{"compound": "rhombohedral CrCl₃", "system": "two-dimensional (2D) nanosheet, 2L", "method": "LDA+U", "largest spin moment on one atom [μB]": 3.085}
{"compound": "Rb3Cr2Cl9", "space_group": "P63/mmc", "system": "W substituting for Cr, 1 in 4", "method": "r2SCAN+rVV10", "largest spin moment on one atom [μB]": 2.636}
{"compound": "1T-Li₂MnO₂", "system": "(0001) slab, t_film = 10.5 Å", "method": "DFT (PBEsol)", "largest spin moment on one atom [μB]": 4.129}
{"compound": "tetragonal scheelite BiVO₄", "system": "substitutional chlorine on the oxygen site (Cl_O), dopant: Cl, 12.5%", "method": "PBE0", "remark": "doubtful: differences from other cells or methods may come from unequal k-meshes, smearings or other settings", "largest spin moment on one atom [μB]": 0.698}
{"compound": "ReNCl₄", "space_group": "I4, No. 79", "system": "neutral chlorine-on-nitrogen antisite (Cl_N), simulation box of 24 atoms", "method": "r2SCAN+rVV10", "largest spin moment on one atom [μB]": 0.763}
{"compound": "NaCrSe₂", "space_group": "R-3m, No. 166", "method": "r2SCAN meta-GGA", "largest spin moment on one atom [μB]": 2.973, "measured": "ordered moment = 2.3 μB (for Cr, neutron diffraction)"}
{"compound": "MgMnF₄", "space_group": "Cmmm, No. 65", "method": "DFT (PBE)", "largest spin moment on one atom [μB]": 4.583}
{"compound": "InAl5N6", "space_group": "Cm", "system": "neutral Al vacancy (site 3 of 5), 24-atom cell", "method": "r2SCAN meta-GGA", "largest spin moment on one atom [μB]": 0.517}